Computed values

Within r2SCAN+rVV10, wurtzite GaN co-doped with Ca (16.7% of cation sites) and Zr (16.7% of cation sites) ((0001) film, εxx = εyy = -2%, single SQS cell (Ga₃₂Ca₈Zr₈N₄₈)) is found to have a mean Born effective charge of N, ⊥ c of -2.81 e and a mean Born effective charge of nitrogen parallel to the c axis of -2.93 e. Within optB88-vdW//rev-vdW-DF2, AlH(CH₃)₂ on Al-terminated Al₃Ta(110) with 5.7 I atoms per nm² preadsorbed (in-plane cell area 1.4 nm²) (remark: the same calculation in rev-vdW-DF2 missed its lab check on clean surfaces; an adsorbed state may be short-lived) is found to have a binding energy to the surface (negative if bound) of -1.55 eV. A defect pair of C replacing O and Y replacing Zr (C_O–Y_Zr) in ordered Hf₀.₅Zr₀.₅O₂ in Pc (polar orthorhombic phase, Hf and Zr in alternate (001) planes, charge -1, at a 4-fold site of O, C1 symmetry, local vibrational mode: the only one, an asymmetric Hf-C-Zr stretch) was studied in r²SCAN, where its kinetic energy distribution (KED) fraction for the C atom in the defect equals 0.84. Within HSE, Os replacing Al (Os_Al) in α-Al₂O₃ in R-3c (charge +1, spin 1, about C1 symmetry, nucleus: O with 3 Al at 1.85 to 2.00 Å and 1 Os at 1.99 Å, 1.99 Å from the atom with the most spin) (remark: not fully relaxed) is found to have an isotropic ¹⁷O HFCC of -2.25 MHz, an electron–nuclear dipolar coupling constant T for ¹⁷O (A∥ = A_iso + 2T) of -4.79 MHz, a local spin population from Voronoi analysis of 0.059 electrons, a s-projected spin magnetization within the atom's PAW sphere of 0.001 electrons and an integrated p spin density inside the atomic PAW sphere of 0.031 electrons. An O atom (bonded to 3 Ga; 3.28 Å from the defect) at an O vacancy (charge 0; the missing O was bonded to 3 Ga; nearest metals Ga at 1.5 Å, Ga at 1.5 Å, Ga at 2.0 Å, Ga at 3.2 Å and Zn at 3.3 Å) in amorphous Ga-Zn oxide (Ga:Zn = 5:1) was studied in LAK on r2SCAN geometries (remark: such values missed their lab check; a learned potential made the glass), where its C_Q (e²qQ/h) of ¹⁷O equals 4.72 MHz. In-doped layered hexagonal Zn₀.₆₇Mg₀.₃₃O with charge-compensating cation vacancies (In on 12.5%, vacancies on 6.25% of cation sites), layers held flat (0 GPa, Zn₂₃Mg₁₆In₆O₄₈ quasirandom supercell, single configuration) was studied in r2SCAN+rVV10 (remark: the same calculation in HSE06 missed its lab check), where its computed band gap (counting any defect levels) equals 1.58 eV. the gas-phase reaction Ru(CO)4(thf) → Ru(CO)4 + THF (thf: tetrahydrofuran) was studied in a collision-limit estimate on r2SCAN-D4//PBE0-D3(BJ) (remark: not checked against measurements), where its log10 k∞ (s⁻¹), upper bound, 200 °C equals 11.5 and its log10 k∞ (s⁻¹), upper bound, 300 °C equals 12.7. Within PBEsol ΔSCF on r2SCAN+rVV10 geometries, an S atom (in SH; bonded to H, and to Hf of the surface; accepting an H bond from O) of reacted H2S (split into SH (on Hf) and H (on O)) on bare a-HfO₂ (surface concentration Γ = 0.84 nm⁻²) (remark: its lab check passed, but had no case like this; one small patch, and a learned potential made the glass; other products may be lower) is found to have a S 2p3/2 binding energy (referenced to the vacuum level of the adsorbate-free surface, calibrated to one measured line) of 166.98 eV. a short-circuited VN(001)/PbZr₀.₅Ti₀.₅O₃(001)/VN(001) heterostructure with PbZr₀.₅Ti₀.₅O₃ in the tetragonal P4mm phase (17 cation planes thick, ending in (Zr,Ti)O2, ordered alloy, rock-salt VN strained to fit the film, abrupt single-domain model, at the interface that the polarization points away from) was studied in r2SCAN+rVV10 (remark: not checked against measurements), where its N_contacts/A for Ti(film)–N(electrode) equals 3.1 per nm², its d_min(Ti_film–N_electrode) equals 2.27 Å, its ⟨d⟩ of Ti(film)–N(electrode) contacts equals 2.27 Å, its N_contacts/A for Ti(film)–V(electrode) equals 12.6 per nm², its shortest contact distance between film Ti and electrode V atoms equals 3.10 Å and its ⟨d⟩ of Ti(film)–V(electrode) contacts equals 3.10 Å. Within DD-PBE0 on HSE06 geometries, B on Al's site next to a vacancy of Al in wurtzite AlN in P63mc (charge -1, spin 1, about C1 symmetry, nucleus: N with 1 B at 1.59 Å and 2 Al at 1.94 to 1.95 Å, with the most spin) is found to have an isotropic hyperfine parameter A_iso of ¹⁴N of 15.0 MHz, a ¹⁴N anisotropic hyperfine constant b (A∥ = a + 2b) of 19.0 MHz, an e²Qq/h (¹⁴N) of 4.54 MHz and a local spin population from Voronoi analysis of 0.811 electrons. Within RPBE//rev-vdW-DF2, the reaction Co(Me-amd)2* → Co(CH3NC(CH3)NCH2)(Me-amd)* + H* on Co/Si-terminated CoSi(100) precovered with 2.6 Me-amd per nm² (1.56 nm² cell, Me-amd: N,N'-dimethylacetamidinate) (remark: the surface itself rearranges; the layer rearranges into a higher form than its reference, and a lower one may exist; the clean surface was searched harder than the layer; it binds differently on the clean surface) is found to have a change in apparent activation energy relative to the clean surface, both measured from the gas phase of 5.51 eV. An O atom (bonded to 2 In, 1 Ga and 1 Zn; 3.26 Å from the defect) at an O vacancy holding two H (charge +2; as one H on metal and a hydroxyl; the missing O was bonded to 3 In and 1 Ga; nearest metals Ga at 1.8 Å, In at 2.2 Å, In at 2.5 Å, In at 2.8 Å and In at 3.6 Å) in amorphous In-Ga-Zn oxide (In:Ga:Zn = 10:1:1) was studied in HSE06 on r2SCAN geometries (remark: such values missed their lab check; a learned potential made the glass; includes a lasting rearrangement of the glass), where its C_Q (e²qQ/h) of ¹⁷O equals 2.71 MHz. Within r2SCAN+rVV10, a short-circuited MoN(0001)/Zn₀.₆₇Mg₀.₃₃O(0001)/MoN(0001) capacitor with a wurtzite film and Mo-terminated electrodes (8 cation planes, zigzag-chain ordered alloy of the minority cation, NiAs-type MoN clamped to the film's in-plane lattice parameter, single-domain film) (remark: not checked against measurements; an interface reacted; carriers spilled into the film in r2SCAN+rVV10, so barriers and fields reflect a pinned band edge, not the interface) is found to have an out-of-plane electric field in the film (negative when opposite to the polarization) of -2.1 MV/cm. Within r2SCAN on r2SCAN+rVV10 geometries, a C atom (in C2H6Al; bonded to 3 H and Al; C-Al 1.95 Å) of the adsorbed product of the step O-H* + AlMe3 → O-AlMe2* + CH4 on O-terminated TiN(111) (1 ML of O on the sites of the next N layer, with H on one third of the O atoms) (surface concentration Γ = 1.08 nm⁻²) (remark: an idealized termination; the product may have lower forms; the hole is probably overscreened in this small cell) is found to have an atoms-in-molecules (AIM) charge on C with the core vacancy present and its charge counted of -1.35 e and an adsorbate Bader electron gain in the core-hole state (overstates charge transfer) of 0.18. Within r²SCAN, an In atom (bonded to 5 O; to 6 O without the defect; 2.50 Å from the defect) at an O vacancy (charge 0; the missing O was bonded to 2 In and 2 Zn; nearest metals In at 1.5 Å, Zn at 1.9 Å, Zn at 2.4 Å, In at 2.5 Å and Zn at 2.9 Å) in amorphous In-Zn oxide (In:Zn = 1:2) (remark: such values missed their lab check, which had only other elements; a learned potential made the glass; includes a lasting rearrangement of the glass) is found to have a ¹¹⁵In nuclear quadrupole coupling constant (C_Q) of 236 MHz and a η (EFG) of 0.80. An O atom (of a hydroxyl; neighbours Ga at 1.98 Å (which has 5 O), Ga at 2.01 Å (5 O); H at 0.970 Å; 0.97 Å from the defect) at interstitial H (charge -1; as a hydroxyl; nearest metals Ga at 2.4 Å, Ga at 2.5 Å, Ga at 2.8 Å, Ga at 3.0 Å and Ga at 3.0 Å) in amorphous Ga₂O₃ (a-Ga₂O₃) was studied in r2SCAN ΔSCF (remark: a learned potential made the glass; metals trap two of the electrons; includes a lasting rearrangement of the glass; without the cell's charged background, about 0.2 eV higher per unit of positive charge), where its O 1s core-level shift (CLS) from the mean O binding energy in the pristine film equals 0.48 eV.